Calculated properties

- SrH₂F₄ (Fddd, #70): HSE06 density ρ 3.116 g/cm³, average distance from each atom to its closest neighbor 1.332 Å, unit-cell parameter a 5.732 Å, lattice constant b 10.69 Å, lattice parameter c 11.53 Å, ⟨dNN⟩ (Sr site, 8-fold coordination) 2.519 Å
- CsSe₃ (P1̄, #2): SCAN+rVV10 calculated Eg 1.21 eV
- Mg₂Cd₂ZnO₅ (Cm, #8): PBEsol effective mass of electrons 0.19 m0
- Ta₃VC₄ (Pm3̄m, #221): LDA electronic DOS in a window of about ±0.2 eV centered on the Fermi energy 0.450 states/eV per atom
- LaCuGe (P-6m2): PBEsol cell volume per atom 21.3 Å^3/atom
- Cu2SiSe3 (P21/c): PBEsol smallest first-neighbour distance of silicon 2.256 Å, distance from silicon to the furthest atom in its first coordination sphere 2.342 Å
- ZrNbSi₂As₂ (P4mm, #99): PET-OMAD-S (machine-learned potential) isotropic shear modulus μ (Hill approximation) 85.73 GPa, E_VRH 212.7 GPa, elastic stiffness c11 235.0 GPa, elastic stiffness c12 88.74 GPa, elastic stiffness c13 79.89 GPa, elastic stiffness c33 263.0 GPa
- C22H15F2O6P (P1): HSE06+D3(BJ) calculated lowest direct band-gap energy E_dir 4.632 eV
- AgCu5 (P2/m): r2SCAN Debye temperature from elastic constants 312.8 K
- CaPdNiGa₂ (I4̄m2, #119), 2.5 GPa: BLYP electronic DOS in a window of about ±0.2 eV centered on the Fermi energy 0.543 states/eV per atom
- HfTa₂SiC₄ (P3m1, #156): LAK cell volume per atom 13.8 Å^3/atom
- BiO2 (C2/c), +1% biaxial strain in the (001) plane: GW (G₀W₀@r²SCAN) calculated Eg 2.29 eV [observed: unstrained BiO2 (monoclinic, C2/c): optical gap 2.0 eV (powder, UV-Vis diffuse reflectance)]
- Nb₂Fe₃Sn₂ (R3m, #160): BEEF-vdW calculated Eg 0.51 eV
- ZnSn₂Se₃ (Immm, #71): PET-OMat-S (machine-learned potential) bulk modulus B 51 GPa
- Bi₂Si₃O₉ (P6₃/m, #176), 2 GPa: r2SCAN hole effective mass mh* harmonically averaged over directions 1.700 m0
- Cr₂NiSn₃ (Cmmm, #65): HSE06 calculated Eg 0.00 eV